Computed values

Rb<sub>2</sub>NaAl<sub>6</sub>F<sub>21</sub> (#5), H interstitial (H<sub>i</sub>), in the growth regime where the defect forms most readily | r2SCAN with HSE06 band edges (remark: By its imaginary polar vibration the perfect crystal would distort at 0 K, and these numbers are for the undistorted form) | formation energy E<sub>f</sub> of the defect with charge +1 for a Fermi level at the top of the valence band -3.50 eV | formation energy E<sub>f</sub> of the defect with charge 0 for a Fermi level at the top of the valence band 3.35 eV | formation energy E<sub>f</sub> of the defect with charge -1 for a Fermi level at the top of the valence band 10.26 eV
FeO (#12), (111) surface, terminated by FeO over FeO | r2SCAN+U | surface energy 1.52 J m⁻²
chalcopyrite CuBSe<sub>2</sub> (#122), Co-on-Cu substitution (Co<sub>Cu</sub>) | r2SCAN with HSE06 band edges | PL band width W(300 K) for electron capture by the +1 state 0.24 eV
HoGa<sub>2</sub> (#191), (10-11) surface, terminated by Ga over Ho | r2SCAN | direction-averaged surface stress (tensile positive) 1.0 N/m
Bi<sub>2</sub>PdO<sub>4</sub> (#130), (111) surface, terminated by half a plane of Bi over O, O, BiPdO, O, half a plane of Bi and O, from the bulk band edges | HSE06 | conduction band minimum below the vacuum level 2.91 eV
PuCo2Si2 (I4/mmm), (101) surface, ending in half a plane of Pu over Co | r2SCAN | μ<sub>loc</sub> (topmost Pu atoms) 4.84 μB
BiScO<sub>4</sub> (#65), (010) surface, terminated by O over BiScO<sub>2</sub> | r2SCAN | outward relaxation of surface O atoms relative to the slab center 0.04 Å
orthorhombic BaF<sub>2</sub> (#62), F vacancy defect (Vac<sub>F</sub>), 4c site (0.47, 0.25, 0.83) | DD-RSH-CAM | E(+/0) - E<sub>VBM</sub> 9.32 eV | E<sub>CBM</sub> - E(+/0) 3.22 eV | E(0/−) - E<sub>VBM</sub> 10.65 eV | E<sub>CBM</sub> - E(0/−) 1.89 eV
NbRh3 (Pm-3m) | r2SCAN | formation energy from the elements -0.57 eV atom⁻¹
BaAu<sub>2</sub>SbAs (#11), (100) surface, terminated by Sb over BaAuAs | r2SCAN+rVV10 | surface energy 0.73 J m⁻²
K<sub>2</sub>GeAs<sub>2</sub> (#72), Al-on-Ge substitution (Al<sub>Ge</sub>), in the growth regime where the defect forms most readily | r2SCAN+rVV10 with HSE06 band edges (remark: further charges may be stable) | formation energy E<sub>f</sub> of the defect with charge +1 for a Fermi level at the top of the valence band 1.02 eV | formation energy E<sub>f</sub> of the defect with charge -1 for a Fermi level at the top of the valence band 0.94 eV
MgCdZn<sub>2</sub>Te<sub>4</sub> (#121), Mg vacancy defect (Vac<sub>Mg</sub>) | DD-RSH-CAM (remark: further charges may be stable) | E(3+/2+) - E<sub>VBM</sub> 0.17 eV | E<sub>CBM</sub> - E(3+/2+) 2.57 eV | E(2+/0) - E<sub>VBM</sub> 0.32 eV | E<sub>CBM</sub> - E(2+/0) 2.42 eV | E(0/−) - E<sub>VBM</sub> 0.86 eV | E<sub>CBM</sub> - E(0/−) 1.87 eV
AgSnO(AsO4) (C2/c), missing silver atom (VAg), reservoirs: phases into which the host would decompose | r2SCAN with HSE06 band edges (remark: further charges may be stable) | formation energy E<sub>f</sub> of the defect with charge 0 for a Fermi level at the top of the valence band 0.94 eV | formation energy E<sub>f</sub> of the defect with charge -1 for a Fermi level at the top of the valence band 2.00 eV
Bi<sub>2</sub>Te<sub>0.733</sub>Se<sub>2.267</sub> (#166), random solid solution | r2SCAN+rVV10 | formation energy from the elements -0.39 eV atom⁻¹
CaCuF4 (I4/mcm), (100) surface, ending in 2 F over CaCu | r2SCAN | μ<sub>loc</sub> (topmost Cu atoms) 0.75 μB
CaZrGeO<sub>5</sub> (#2), Ca vacancy hopping, ion charge: 2, path: the easiest | r2SCAN on a learned potential's paths | barrier height for migration 2.18 eV